DFT results

| Formula | Symmetry | System | Theory | Remark | Result |
|---|---|---|---|---|---|
| diamond cubic Si | Fd-3m | Zn on Si's site next to interstitial Cr, charge +1, spin 3/2, about C3v symmetry, nucleus: Si with 4 Si at 2.35 to 2.36 Å, 4.7 Å from the atom with the most spin, mean of 3 alike | DD-PBE0 on HSE06 geometries | may be spin-contaminated; the isotropic part lacks core polarization | isotropic ²⁹Si hyperfine parameter A_iso -3.08 MHz; A_dip(²⁹Si) (A∥ = A_iso + 2A_dip) -0.16 MHz |
| hydroxylated ZrO2(-111) (monoclinic) bearing 2.3 terminal OH/nm², 2.3 bridging OH/nm² and 2.3 H2O/nm² | - | etch step HBr(g) → Br (on 1 Zr) + H (on 1 O) (HBr splitting its H-Br bond, starting over Zr and O), computational cell spanning 1.33 nm² in the surface plane | r²SCAN+rVV10 | - | calculated thin-slab energy gap before the reaction step, taking surface states into account 4.48 eV; calculated HOMO–LUMO gap of the thin slab at the transition state, including surface states 4.46 eV; calculated electronic band gap of the product-adsorbed thin slab, with surface states included 4.13 eV |
| iridium (Ir) | Fm-3m, No. 225 | free-standing (110) slab, 3.95 nm thick,, 29-layer slab | RPBE on rescaled r²SCAN geometries | a lower magnetic state may have been missed | Fermi-level DOS per atom 1.06 states/(eV atom) |
| gas-phase dissociation LaCp2(SiH3)⁻ → LaCp(SiH3) + Cp⁻ | - | - | ωB97M-V//ωB97X-D3(BJ) | not checked against measurements | energy change on dissociation at 0 K 3.44 eV |
| solid Fe(tBu-dad)2 | - | molecular crystal, space group Pnma, Z = 4 | PBE0-D4//rev-vdW-DF2 | the same calculation in rev-vdW-DF2 missed its lab check on differences between like compounds | magnitude of the static lattice energy (vibrations neglected) 102.3 kJ/mol; subl. enthalpy (298 K, ΔE_static − 2RT approximation) 97.3 kJ/mol; D4 vdW part of the vibrationless sublimation energy 125.6 kJ/mol |
| cubic diamond (carbon) | - | Al substitutional neighboring the C self-interstitial (Al_{C}–C_{i}), ground-state structure at each charge state q | HSE06 | the spin is unsure | (-/2-) charge transition level above the VBM 3.98 eV; pressure coefficient of ε(-1/-2) − EV 0 meV/GPa; pressure coefficient of EC − ε(-1/-2) 5 meV/GPa |
| bixbyite yttrium oxide | - | Y-vacancy-assisted migration of Y-site Ca, path: the lowest for long-range travel, charge -4 | PBEsol | the pair may not be bound; a rival form or path lies close; not checked against measurements | lowest principal value of the migration dipole tensor, P_saddle − ⟨P_ground⟩ with the ground state averaged over its orientations (positive when it dilates the lattice) -8.3 eV; middle principal value of the elastic dipole difference between the transition state and the orientational average of the ground state, positive for expansion -0.3 eV; max. principal value of the migration dipole tensor, transition state minus orientational average of the ground state (> 0 for expansion) 4.9 eV |
| Al3O3N (amorphous) | - | reaction Al-O + HBr → Al-Br + H-O of one molecule with one Al-O bond, at one 1.84 Å bond picked as typical, with the attacked Al bonded to 4 O and 1 N, and the leaving O to 3 Al at angles of 95° and 122° to the bond, with the molecule beside it, before it reacts | r²SCAN+rVV10 | a learned potential made the glass; other bonds change too | distance of the departing oxygen atom from the attacked aluminum atom 1.85 Å; distance between the attacked Al and the Br of the molecule 2.94 Å; interatomic distance between the reacting molecule's Br and the migrating H 1.49 Å; distance between the leaving-group oxygen and the transferring hydrogen 2.65 Å |
| α-alumina | - | C atom occupying an Al lattice site neighboring a Zn atom occupying an Al lattice site (C_{Al}–Zn_{Al}), charge +3, spin 3/2, about C3 symmetry, nucleus: Zn with 3 O at 1.88 Å, part of the defect, 5.19 Å from the atom with the most spin | DD-PBE0 on HSE06 geometries | a state with opposed spins is lower; the ground state is unsure | ⁶⁷Zn quadrupolar coupling constant CQ 46.8 MHz; Voronoi spin population of the atom 0.000 electrons |
| wurtzite aluminum nitride | P63mc, No. 186 | Re atom occupying an Al lattice site (Re_{Al}), charge -1, spin 5/2, about C3v symmetry, nucleus: Al with 4 N at 1.89 Å, 5.14 Å from the atom with the most spin | PBEsol on HSE06 geometries | the isotropic part lacks core polarization | isotropic component of the aluminum-27 hyperfine interaction 2.97 MHz; ²⁷Al dipolar hyperfine coupling b (A∥ = a_iso + 2b) 0.29 MHz |
| rutile SnO2 | P42/mnm | Tc on Sn's site, charge +2, spin 1/2, about D2h symmetry, nucleus: Tc with 6 O at 1.89 to 1.93 Å, part of the defect and with the most spin | r²SCAN on HSE06 geometries | - | Voronoi spin population of the atom 0.821 electrons |
| hydroxylated hexagonal La2O3(0001), with 10.0 OH per nm² | - | C atom (in C9H24N3Zr; bonded to 3 H and C; one of 3 alike) of the adsorbed product of the step O-H* + Zr(NEtMe)4 → O-Zr(NEtMe)3* + HNEtMe, coverage 0.83 per nm² | r²SCAN ΔSCF on r²SCAN+rVV10 geometries | not checked against measurements; one of several forms of this termination; the surface is metastable, as it has a lower form; the product may have lower forms; a little less sure, as it converged slowly | shift in C 1s core-electron binding energy from that of C bonded to 3 H and C in gas-phase Zr(NEtMe)4 -1.25 eV; final-state (screening) part of the C 1s shift (relative to C bonded to 3 H and C in gaseous Zr(NEtMe)4) -0.83 eV |
| solid Lu(C2H12B2N)3(thf) (C2H12B2N has SMILES [BH3-][N+]([BH3-])(C)C) | - | molecular crystal, space group P21/c, 4 formula units per primitive cell | rev-vdW-DF2 | this method missed its lab check on differences between like compounds; melting and decomposition are ignored; this method overstates metal-organics' vapor pressures, on average over tenfold; this functional's sublimation energies depend on the pseudopotentials | log10 of the vapor pressure in Pa at 25 °C -9.5; log10 of the vapor pressure in Pa at 200 °C 0.5; log10 of the vapor pressure in Pa at 250 °C 2.1; log10 of the vapor pressure in Pa at 300 °C 3.5; sublimation temperature at 1 Torr vapor pressure 523 K |
| the reaction RuCp2* → Ru(Cp)* + (Cp)* on Ru(10-15) | - | - | harmonic transition-state theory on optB88-vdW//rev-vdW-DF2 | the same calculation in rev-vdW-DF2 missed its lab check on barriers; an adsorbate's ring lies on the surface, and has nearly left its metal; DFT didn't follow the whole path | log10 of the reverse rate constant in s⁻¹ at 300 °C, per site at unit coverages -3.8 |
| 3C-silicon carbide | - | B atom occupying a Si lattice site neighboring a B atom occupying a Si lattice site (B_{Si}–B_{Si}), 3C polytype, charge -1, spin 1/2, about Cs symmetry, nucleus: C with 4 Si at 1.88 to 1.90 Å, 2.96 Å from the atom with the most spin, mean of 2 alike | HSE06 | - | isotropic HFCC for ¹³C 15.0 MHz; anisotropic ¹³C HFC A_aniso (A∥ = A_iso + 2A_aniso) 3.92 MHz; Voronoi spin population of the atom 0.036 electrons; integrated s spin density inside the atomic PAW sphere 0.003 electrons; Np↑ − Np↓ in the atom's PAW sphere 0.020 electrons |
| F/a-SiO2 at 4.1 F atoms nm⁻² | - | Cl atom (bonded to Al; one of 3 alike) of intact adsorbed AlCl3, adsorbate coverage of 0.69 per nm² | PBEsol ΔSCF on r²SCAN+rVV10 geometries | not checked against measurements; one small patch, and a learned potential made the glass; the surface is metastable, as it has a lower form | Cl 2p3/2 binding energy minus that of Cl bonded to Al in gaseous AlCl3 -1.69 eV |
| bare non-crystalline InGaZnO4 | - | one impact of a neutral 25 eV Cl atom, incident at 90° to the surface plane, undeflected path 0.86 Å from O and 1.02 Å from Zn, respectively 2.0 and 2.0 Å beneath the highest host atom, depth positive below that atom, target temperature 0 K | r²SCAN molecular dynamics | one trajectory, not a mean; a learned potential made the glass | slab kinetic energy at 32.7 fs 14.00 eV; slab kinetic energy at 49.4 fs 16.72 eV; slab kinetic energy at 101.9 fs 10.33 eV; slab kinetic energy at 143.1 fs 9.36 eV; slab kinetic energy at 185.1 fs 8.02 eV; slab kinetic energy at 269.7 fs 8.34 eV |
| wurtzite indium nitride | - | C atom occupying a N lattice site (C_{N}), neutral charge state, 1 unpaired electron, defect concentration 1 × 10²⁰ cm⁻³, T = 300 K, RTA | r²SCAN + T-matrix and Boltzmann transport | this method missed its lab check; leaves out scattering by the defect's spin or reorientation; rough, as its electronic state depends on the k-points; sensitive to a small gap between the defect's levels | frequency below which phonons contribute 50% of κL 2.7 THz; phonon mean free path Λ corresponding to a normalized cumulative thermal conductivity of 50% 140 nm |
| MnCl2(10-14) slab | - | reaction Mn(OCH3)* + Cl* → Mn vacancy + MnCl(OCH3)(g) at a top Mn atom (originally bonded to 5 Cl), simulation cell with a 1.58 nm² cross-section parallel to the surface | r²SCAN+rVV10 | not checked against measurements | E_des(etch product) 3.20 eV |
| H interstitial in an a-HfO2/a-SiO2 stack sandwiched between TiN(001) electrodes, with an excess of 1.7 O atoms per nm² | - | 8.5 Å from the electrode's outer plane at interface 1 (with the amorphous HfO2) and 3.7 Å from the boundary between the oxides, in the amorphous HfO2, 8.6×10¹³ per cm² | r2SCAN | one site in one model | Bader electron transfer from the defect to the electrode -0.41; charge state of the H atom by Bader charge partitioning -0.57 e; nearest-neighbor distance of the H atom, to Hf 1.920 Å |
| dissociation of adsorbed (CH3)2NNH2 into adsorbed CH3N(CH2)NH2 and H on F-precovered Rh(111) (9.9 F atoms per nm²) | - | 1.01 nm² of surface per periodic cell | RPBE//rev-vdW-DF2 | any barrier to entering the layer is left out | energy of the activated complex relative to the reactant in the gas phase -1.25 eV |
| niobium nitride (NbN) | P-6m2, No. 187 | Pt diffusion by exchange with a vacancy, substituting for Nb, as a complex with a vacant Nb site | optB86b-vdW on r²SCAN geometries | not checked against measurements | Eb(solute–vacancy), with Eb > 0 for attraction 0.92 eV |
| tetragonal SrTiO3 | I4/mcm | Cr on Ti's site, charge 0, spin 1, about C1 symmetry, nucleus: Cr with 6 O at 1.80 to 2.01 Å, part of the defect and with the most spin | HSE06 | transition-metal guests' couplings missed their lab check; some of the distortion may be the host's own; the orbital term is left out, and may be large | smallest-magnitude principal value of the ⁵³Cr hyperfine tensor 2.96 MHz; ⁵³Cr principal hyperfine coupling constant (intermediate in magnitude) 42.6 MHz; ⁵³Cr hyperfine tensor eigenvalue with the largest absolute value 42.6 MHz; core contribution to the hyperfine constant A_iso(⁵³Cr) 55.3 MHz |
| monoclinic HfO2 | P21/c | Mg on Hf's site next to Sc on Hf's site, charge 0, spin 1/2, about C1 symmetry, nucleus: Hf with 7 O at 2.03 to 2.30 Å, 2.3 Å from the atom with the most spin | HSE06 | - | Voronoi spin population of the atom -0.001 electrons; d-orbital spin population in the atom's PAW sphere -0.001 electrons |
| wurtzite gallium nitride | P63mc, No. 186 | Cd atom occupying a Ga lattice site neighboring an interstitial Be atom (Cd_{Ga}–Be_{i}), charge +1, C1 but nearly Cs symmetry, local vibrational mode: the 5th highest of 7, mostly of atoms other than the defect's Be, in a phonon gap | r2SCAN | - | modal KE fraction (N neighbour, 1.67 Å from defect Be) 0.35; modal KE fraction (N neighbour, 1.68 Å from defect Be) 0.30; modal KE fraction (N neighbour, 1.60 Å from defect Be) 0.12; mode kinetic energy fraction on the defect Be 0.09 |
| HF2⁻ attack on a Si(OH)2F-OSiH3 cluster representing SiO2 with Si–O bond rupture in aqueous medium | - | with 6 extra explicit water molecules and 1 M etchant, via an associative route | r²SCAN-D4/SMD//B3LYP-D4 | this method missed its lab check | maximum Gibbs energy rise from the reactants or any minimum to a later transition state at 25 °C 29.7 kJ/mol; log10 k (Eyring, per bond, k in s⁻¹, 25 °C, 1 M etchant) 7.6 |
| gas-phase reaction CF2C(OH)CHC(CF3)OH → CF3C(O)CHC(CF2)OH + H | - | - | r²SCAN+rVV10//PBE0-D3(BJ) | not checked against measurements | ΔrH(298 K) 261.9 kJ/mol |
| Al_1 on Ta(100) | - | - | transition-state theory on PBEsol with r²SCAN+rVV10's prefactor | the same calculation in r2SCAN+rVV10 missed its lab check on barriers; the prefactor is assumed, and may be tenfold off | adatom-surface atom exchange rate per path at 25 °C 9e-18 s⁻¹; adatom-surface atom exchange rate per path at 100 °C 9.2e-12 s⁻¹; adatom-surface atom exchange rate per path at 250 °C 6.6e-05 s⁻¹; adatom-surface atom exchange rate per path at 400 °C 0.42 s⁻¹ |
| clean TiN(100) | - | Co atom (in C11H10Co2O5; bonded to 5 C and Co) of the adsorbed product of the step CCTBA → CO* + C11H10Co2O5* (CCTBA dissociates at its Co-C bond), adsorbate coverage of 0.86 per nm² | r²SCAN on r²SCAN+rVV10 geometries | the product may have lower forms | Bader effective charge of cobalt in the ground state 0.54 e |
| amorphous GeO2 | - | one HF molecule, at one cell's bottleneck, in a ring of 9 Ge and 9 O atoms, centred 2.08 Å from the nearest atom of the undisturbed glass, closest contact H to O 2.19 Å | PBE0-D3(BJ) on r²SCAN+rVV10 geometries | not checked against measurements; a learned potential made the glass | activation energy of permeability (peak of the lowest-barrier path across the glass, gas-phase reference) -0.03 eV; ETS − E_min for diffusion (TS: highest point of the easiest path through the glass, min: lowest-energy site) 0.58 eV |
| perovskite cell of 8 SrZrO3 units with 1 of its strontium atoms replaced by zinc | - | relaxed to zero stress, space group Pm | r²SCAN+rVV10 | not checked against measurements | normalized projection of the VBM onto O atoms 0.96; Zr weight at the conduction band minimum (CBM) 0.84; Sr weight at the conduction band minimum (CBM) 0.09; O weight at the conduction band minimum (CBM) 0.07 |
| amorphous Si3N4 at surface coverages of 4.3 nm⁻² for NH2 and 4.3 nm⁻² for NH | - | band of the antisymmetric Si-N stretch of N bonded to three Si (mixed with the skeletal bend at Si bonded to four N and Si; one mode per cell) at the reacting site after the step N-H* + SiMe3(NMe2) → N-SiMe3* + HNMe2, cell covering 1.2 square nanometres | r²SCAN+rVV10 | one small patch, and a learned potential made the glass; the product may have lower forms | average length of the bonds undergoing the stretching vibration 1.730 Å; longitudinal interatomic force constant (Cartesian IFC) of the bond 17.9 eV/Å²; assigned motion's contribution to the vibrational band 77 % |